DFT results

[r2SCAN] BaIn2Se5Sr [#36]: E_f = -1.5 eV atom⁻¹